According to SevenNet-l3i5 (machine-learned potential), Sb4Ta2O11 in P-1 has a volume of 15.2 Å3/atom.
At the r²SCAN level, CuAg₉ in C2/m, #12 (+2% uniaxial strain along [001]) shows an a-axis lattice constant of 19.92 Å, a cell parameter along the b axis of 2.874 Å, a c-axis lattice parameter of 5.947 Å, a mass per unit volume of 10.20 g cm⁻³, an average distance from each atom to its closest neighbor of 2.809 Å and a shortest Ag–neighbor distance in the first coordination shell of 2.753 Å.
According to rev-vdW-DF2, LaFCl₂ in P6₃/mmc, #194 has a formation enthalpy of -3.18 eV/atom.
According to MACE-MPA-0 (machine-learned potential), InAl4As4Sb in I-4m2 (+2.4% biaxial strain in the (001) plane) has a volume of 26.1 Å3/atom.
According to PET-OMAD-S (machine-learned potential), ramsdellite TiO2 in Pnma (+3% uniaxial strain along [010]) has an energy difference ΔE with respect to the unstrained lattice of 9.635 meV/atom and a uniaxial stress σ (positive in tension) of 8.977 GPa.
According to PBEsol, Nb₂CaSrO₆ in Pmn2₁, #31 has a DOS near E_F (about ±0.4 eV) of 0.293 states/eV per atom.
According to PBEsol, a 2D form of B₂NP (on the lattice of B2NAs) has an ionization potential of 5.51 eV.
At the PET-OMat-S (machine-learned potential) level, Sn₃Au₄La in P4/mmm, #123 shows a formation enthalpy of -0.40 eV/atom.